DFT results

At the r2SCAN+rVV10//rev-vdW-DF2 level, CH3OH* decomposition to CH2OH* + H* over Ru(0001) in the presence of coadsorbed ethylcyclopentadienyl (EtCp) at 1.9 nm⁻² (slab cell with a surface area of 1.59 nm²) (remark: the same calculation in rev-vdW-DF2 missed its lab check on clean surfaces' barriers; any barrier to entering the layer is left out) shows a transition-state energy relative to the gas-phase reactant of 0.04 eV. According to r2SCAN+rVV10//rev-vdW-DF2, BH3* → BH2* + H* on Mo(110) precovered with 10.7 O/nm² (slab cell with a surface area of 1.12 nm²) (remark: the same calculation in rev-vdW-DF2 missed its lab check on clean surfaces' barriers; the layer has a lower arrangement that the search missed; the barrier may be far too high, as the path may not begin at the reactant's lowest pose; the layer rearranges into a higher form than its reference, and a lower one may exist; the barrier may be too low, as DFT didn't follow the whole path; any barrier to entering the layer is left out) has a transition-state energy relative to the gas-phase reactant of -1.46 eV. At the r2SCAN+rVV10//rev-vdW-DF2 level, O2* dissociation to 2 O* on acac/Rh(111) at 1.3 acac/nm² (1.57 nm² cell, acac: acetylacetonate) (remark: the same calculation in rev-vdW-DF2 missed its lab check on clean surfaces' barriers; any barrier to entering the layer is left out; the slab's lower magnetic state isn't used) shows a transition-state energy relative to the gas-phase reactant of -1.67 eV.